Simulation summary

When an extra O atom in amorphous TaC (in one cell, at the highest saddle of the easiest endless path, with nearby atoms Ta 1.96, Ta 1.99, Ta 2.05 Å away, without zero-point energy) is calculated with r2SCAN (remark: not checked against measurements; for H in metallic glasses such barriers are mostly above the measured ones; a learned potential made the glass), the activation energy of permeation (per atom, from triplet O2 gas) is -0.83 eV and the activation energy of diffusion is 2.97 eV.
We ran ωB97X-D3(BJ) on gaseous GeF3Br (name: bromotrifluorogermane) and found that its zero-point energy is 0.229 eV, its lowest harmonic wavenumber is 153 cm-1 and its highest harmonic wavenumber is 777 cm-1.
When GeF4⁻ formation from gaseous GeF4(PH3) by electron-induced dipolar dissociation with loss of PH3⁺ is calculated with ωB97M-V//ωB97X-D3(BJ) (remark: not checked against measurements), the thermochemical threshold energy at 0 K is 8.42 eV.
When a Mg atom occupying a Si lattice site in α-Si3N4 (P31c, #159) (at the 6c position, 4 × N at ⟨d⟩ = 1.73 Å, under the growth limit most favourable to the dopant (Δμ_Mg = -1.8 eV, Δμ_Si = -1.6 eV, zero = pure element)) is calculated with r²SCAN with HSE06 band edges + a polaron self-interaction correction (remark: not checked against measurements), the formation energy with Fermi level at valence band top (charge -1) is 6.21 eV.
When interstitial C in the subsurface of Si-terminated C54-TiSi2(111) (axes a < b < c, 1.5 C atoms/nm², most stable site 2.15 to 4.3 Å deep) is calculated with BEEF-vdW on rescaled rev-vdW-DF2 geometries (remark: the same calculation in rev-vdW-DF2 missed its lab check on pure metals; the clean surface is partly reconstructed), the absorption energy (C taken from gaseous CH4 minus 2 H2, negative if exothermic) is 3.11 eV.
We ran r²SCAN+rVV10 on 4-atom Mo cluster supported on α-cristobalite SiO2(101) with a single-silanol density of 4.9 nm⁻² (lowest in energy among the heaped or upright isomers) (remark: may include a change of the surface itself) and found that its shortest Mo-Mo distance within the cluster is 2.19 Å, its shortest distance to a surface O atom is 2.26 Å, its net Bader charge on the cluster is 0.20 e, its net Hirshfeld spin moment on the cluster is 0.0 μB and its adhesion energy against the free cluster frozen in this shape (positive if bound) is 2.19 eV.
When gaseous BH2(tBu) (name: (tert-butyl)borane) is calculated with B2GP-PLYP-D3(BJ)//ωB97X-D3(BJ), the vertical ionization energy is 10.32 eV.
We ran r2SCAN on Nb-doped ZnO (P63mc, 2.08% of Zn sites substituted, 8.8×10²⁰ cm⁻³) (periodic array of neutral dopants, at the undoped r2SCAN lattice, site symmetry m) (remark: not checked against measurements; another form is close in energy, and other methods may prefer it) and found that its mean linear lattice strain if the cell were freed is 0.345 %, its lattice strain along c if the cell were freed is 0.060 %, its lattice strain perpendicular to c if the cell were freed is 0.487 %, its linear lattice strain per dopant density is 3.91 Å³ and its computed change in the band gap from the dopants' lattice strain alone is -0.010 eV.
We ran CCSD(T)//ωB97X-D3(BJ) on the reaction HfF3(NH2)(g) + e⁻ → HfF3⁺(g) + NH2⁻(g) + e⁻ (remark: not checked against measurements) and found that its thermochemical threshold energy at 0 K is 11.93 eV.
When the reaction [C4H9S]* + Ru(PhEt)(Et-chd) → [C4H9S]Ru(PhEt)* + Et-chd (Ru(PhEt)(Et-chd) = (1-ethyl-1,4-cyclohexadiene)(ethylbenzene)ruthenium) at a full inhibitor layer of butanethiol (bound by BuSH → C4H9S* + ½ H2; 5.7 per nm²), less one molecule per cell, on clean (0001) surface of ruthenium (1.57 nm² surface unit cell, gas-phase pressure of 10 Pa) is calculated with transition-state theory on optB88-vdW//r²SCAN+rVV10 (remark: not checked against measurements; a structure isn't fully relaxed; from a constrained structure, not a true saddle; its electronic state is in doubt; the final products' energy is unknown; with estimated vibrations), the log10 of the net rate per site in s⁻¹, ignoring competing reactions (150 °C) is -49.5, the log10 of the net rate per site in s⁻¹, ignoring competing reactions (250 °C) is -40.1 and the log10 of the net rate per site in s⁻¹, ignoring competing reactions (350 °C) is -33.7.
We ran HISS on fluorine incorporated in place of oxygen in an amorphous oxide of In, Ga and Zn in the atomic ratio 3:2:1 (O site originally coordinated by two Ga at 1.85 and 1.88 Å and one In at 2.20 Å) (remark: a learned potential made the glass; not checked against measurements; one site in one model) and found that its transition level below conduction band (+1/-1) is -0.84 eV.
We ran HSE06 on r²SCAN geometries on an O atom (bonded to 4 In; to 3 In without the defect; 3.96 Å from the defect) at an O vacancy (charge 0; the missing O was bonded to 4 In; nearest metals In at 1.9 Å, In at 2.1 Å, In at 2.3 Å, In at 3.0 Å and Ga at 3.2 Å) in a-In-Ga-O (cation ratio In:Ga = 3:1) (remark: such values missed their lab check; a learned potential made the glass; it may ionize in a larger cell) and found that its quadrupole coupling C_Q of ¹⁷O is 3.50 MHz.
We ran r²SCAN ΔSCF on an In atom (neighbours O at 2.05, 2.06, 2.09, 2.22 and 2.36 Å; nearest metal Zn at 3.21 Å) in a-In-Zn-O (cation ratio In:Zn = 1:1) (defect-free, melt-quenched sample 4) (remark: not checked against measurements; a learned potential made the glass) and found that its core-level In 3d binding-energy shift (relative to its element's mean in the defect-free film) is 0.31 eV.
When regular network Hf-O bond near the interface of a-InGa3Zn2O8 with an a-HfO2 overlayer (1.6 Å into the amorphous HfO2 from interface 2, total charge 0, reaction: Hf-O + HF → Hf-F + H-O) is calculated with RPBE (remark: one path at one site in one model; the start was held apart, and is no minimum; not checked against measurements), the energy of the initial state relative to the neutral site alone and HF in the gas is 1.50 eV.
When a stack of two identically oriented MoSe2 monolayers gliding from the AbA BcB to the AbA CaC arrangement (+1% in-plane biaxial strain, sites labeled bottom to top, uppercase for anions and lowercase for cations) is calculated with LDA (remark: the same calculation in r2SCAN+rVV10 missed its lab check), the width of a shear domain wall (Frenkel-Kontorova model) is 3.30 nm.
When the abstraction WOCl4(g) + H(g) → WOCl3(g) + HCl(g) is calculated with r²SCAN-D4//ωB97X-D3(BJ) (remark: the same calculation in ωB97M-V missed its lab check on transition metals' reaction enthalpies; strong spin-orbit coupling is left out), the reaction enthalpy at 298 K is -119.7 kJ/mol.